First-principles data

Al on Ga's site with added F near the interface of amorphous HfO2 on amorphous InGaZnO4, 2.9 Å into the amorphous InGaZnO4 from interface 1 by r2SCAN (remark: one site in one model; shallow levels aren't counted; its depth differs with its charge) => stable charge with the Fermi level at the VBM of amorphous InGaZnO4 1 e, stable charge with the Fermi level at the CBM of amorphous InGaZnO4 -1 e
gas-phase electron-impact dissociative ionization e + Mn(SiH3)(CO)4 → Mn(SiH3)(CO)3⁺ + CO + 2e by PBE0-D3(BJ)//ωB97X-D3(BJ) (remark: not checked against measurements; a ground state's spin is unsure) => thermochemical threshold energy at 0 K 8.95 eV
O_i near the a-Al2O3/a-InGaZnO4 interface, 5.0 Å from interface 2 in a-Al2O3, bonded to 1 O for q = +2 and to 3 Al for q = -2 by HSE06 (remark: one site in one model; its depth differs with its charge) => net spin moment (charge state -2) 0.00 μB, length of the O atom's shortest bond, to Al (charge state -2) 1.734 Å, intrinsic atomic orbital (IAO) charge of the O atom (charge state -2) -0.92 e
clean Al(111), ordered monolayer of the thiol C10H5F17S (R-SH → RS* + ½ H2, R = 1H,1H,2H,2H-perfluorodecyl) by r2SCAN+rVV10 on rev-vdW-DF2 geometries (remark: this kind of calculation missed its lab check) => packing density with the lowest energy per molecule (out of 2.42, 2.9 and 3.63) 3.63 molecules/nm²